Simulation summary

Calculations on GaAl₃As₃Sb [R3m, No. 160] with r²SCAN yield an electron effective mass m* of 0.10 m_e. With PBE, we obtain for ordered Hf₀.₅Zr₀.₅O₂ [Pc, No. 7] (+0.75% biaxial strain in the (010) plane) an electron effective mass m* of 1.99 m_e. With PBE, we obtain for Zr₃Si₃N₈ [Pm, No. 6] (on the lattice of Ge3Si3N8) (remark: doubtful) an electron effective mass m* of 0.96 m_e. Experiment gives SrTiO3 (Pm-3m) an electron mass of 1.3 m_e (density-of-states, degenerate n-type, Schottky barrier tunnelling). Calculations on cubic strontium titanium oxide [Pm-3m, No. 221] (at 4 GPa) with TPSS yield an electron effective mass m* of 0.55 m_e. With WC, we obtain for ordered AlP₀.₅As₀.₅ [R3m, No. 160] an electron effective mass m* of 0.31 m_e. Calculations on GaBP₂ [P3m1, No. 156] with PW91 yield an electron effective mass m* of 0.32 m_e. Measurements on TiO2 (anatase, I41/amd) find an electron mass of 1 m_e (smallest effective mass, slightly oxygen-deficient). With PBE, we obtain for titanium(IV) oxide [C222₁, No. 20] an electron effective mass m* of 1.03 m_e. With PBE, we obtain for ScGaO₃ [R32, No. 155] (at 16 GPa) an electron effective mass m* of 0.50 m_e. With PBE, we obtain for Cu₂MnHfS₄ [I-42m, No. 121] (remark: not the ground state) an electron effective mass m* of 1.64 m_e. With PBEsol, we obtain for Hf2ZrTiO8 [P2] (+1.6% uniaxial strain along [001], other dimensions held) an electron effective mass m* of 0.87 m_e. Calculations on Ge2ZrHfO6 [Amm2] (on the lattice of Ge2ZrTiO6) with PBE yield an electron effective mass m* of 0.56 m_e. With PBEsol, we obtain for YAgOS [R3m, No. 160] an electron effective mass m* of 0.26 m_e. Calculations on In2GaAlN4 [P3m1] (-1% biaxial strain in the (0001) plane) with PBEsol yield an electron effective mass m* of 0.09 m_e. With PBEsol+D3(BJ), we obtain for Ga5Al3Se8 [P3m1] (-1% biaxial strain in the (0001) plane) an electron effective mass m* of 0.53 m_e. With PBE, we obtain for pre-perovskite PbTiO3 [I4/m] (-1.5% biaxial strain in the (001) plane) an electron effective mass m* of 1.08 m_e. With PBE, we obtain for Zn₂HfGeO₆ [R3, No. 146] an electron effective mass m* of 0.30 m_e. Calculations on CaGaSnH [P3m1, No. 156] with PBE (remark: doubtful: the gap is so narrow that the bands may be inverted) yield an electron effective mass m* of 0.19 m_e. With PBE, we obtain for K2MgHfO4 [C2/m] (+2% uniaxial strain along [001]) an electron effective mass m* of 0.83 m_e. Calculations on ScInSiGeO₇ [P1, No. 1] with GLLB-SC yield an electron effective mass m* of 0.48 m_e. With LDA (VWN), we obtain for ScInN2 [I41/amd] an electron effective mass m* of 0.21 m_e. Experiment gives SiO2 (amorphous) an electron mass of 0.5 m_e (film, tunnelling effective mass, thermally grown thin oxide, Fowler-Nordheim tunnelling). With PBE+D3(BJ), we obtain for ideal β-cristobalite silicon(IV) oxide (+1.2% uniaxial strain along [001]) an electron effective mass m* of 1.07 m_e. With PBE, we obtain for gallium orthovanadate [Cmmm, No. 65] (at 10 GPa) an electron effective mass m* of 0.74 m_e. With PBEsol, we obtain for Al₄PAs₂Sb [Amm2, No. 38] an electron effective mass m* of 0.29 m_e. Calculations on Ba₃HfZr₂O₉ [Cmmm, No. 65] with PBEsol yield an electron effective mass m* of 0.47 m_e. Calculations on Cd2ZnTe3 [Cm] (+1% uniaxial strain along [001], other dimensions held) with mBJ yield an electron effective mass m* of 0.14 m_e. Calculations on ordered Cd₀.₂Zn₀.₈S [R3m, No. 160] (+3% shear strain between [0001] and [1-100]) with PBEsol yield an electron effective mass m* of 0.16 m_e. Calculations on Ge2As2Te5 [P-3m1] with rev-vdW-DF2 yield an electron effective mass m* of 0.08 m_e. Calculations on ordered Ge₀.₅Si₀.₅O₂ [Fmmm, No. 69] with GLLB-SC yield an electron effective mass m* of 0.59 m_e. With PBEsol, we obtain for Zn2GeSiN4 [Pc] an electron effective mass m* of 0.26 m_e. Calculations on BaSnBr₄ [P4/nmm, No. 129] with rVV10 yield an electron effective mass m* of 0.56 m_e. Calculations on ordered CdSe₀.₂₅S₀.₇₅ [P-43m, No. 215] with PBEsol+D3(BJ) yield an electron effective mass m* of 0.09 m_e. Calculations on Si2GeO6 [C222] with GLLB-SC yield an electron effective mass m* of 0.60 m_e.